Calculated properties

OFR2 run on FeCo2Ga (No. 225) finished: DOS near EF (about ±0.4 eV) = 0.367 states/eV per atom, spin polarisation of the electronic states near the Fermi level = 22.61 %, maximum spin magnetic moment on a single atom = 2.778 μ_B
DFT (PBEsol) run on Ta2WMoN4 (No. 156), O-on-N substitution (O_N) (next to 6 Ta), 1 in 16 finished: DOS near EF (about ±0.4 eV) = 0.305 states/eV per atom
AM05 run on Cr4SnSe8 (No. 166), neutral Se vacancy (V_Se) (site 2 of 2), 26-atom cell (remark: doubtful: the cells may differ in a second way, such as a distortion that only some of them made, so their differences needn't come from the stated change) finished: DOS near EF (about ±0.4 eV) = 0.431 states/eV per atom, spin polarisation of the electronic states near the Fermi level = 64.07 %
DFT (r2SCAN) run on SrZn2Al5 (No. 71), Ga-on-Al substitution (Ga_Al) (7-fold site), 1 in 20 finished: DOS near EF (about ±0.4 eV) = 0.247 states/eV per atom
hybrid DFT (HSE06) run on Ba2Au4AgZn3 (C222), Li substituting for Zn (4-fold site), 1 in 9 finished: DOS near EF (about ±0.4 eV) = 0.337 states/eV per atom
vdW-DF-cx run on Ti2Co3Ni4Al5 (No. 99), Ir-on-Co substitution (Ir_Co) (site 2 of 3), 16.7% Ir finished: DOS near EF (about ±0.4 eV) = 0.696 states/eV per atom
r2SCAN+D3(BJ) run on Ti3Ta2NbRu6 (No. 42), vanadium-on-Ti substitution (site 3 of 3), 1 in 6 finished: DOS near EF (about ±0.4 eV) = 0.918 states/eV per atom, spin polarisation of the electronic states near the Fermi level = 17.56 %, total spin magnetic moment of the cell = 2.62 μ_B, maximum spin magnetic moment on a single atom = 1.805 μ_B
hybrid DFT (HSE06) run on Co2AlSi2 (No. 164) finished: DOS near EF (about ±0.4 eV) = 0.235 states/eV per atom